First-principles data

| compound | case | theory | remark | QCC C_Q for Zn-67 [MHz] |
|---|---|---|---|---|
| amorphous InGaZnO4 of low density (5.53 g/cm³) | Zn atom (bonded to 5 O at 1.92 to 2.41 Å), defect-free, quenched sample 2 | r2SCAN with semicore states | such values missed their lab check; a learned potential made the glass | -18.5 |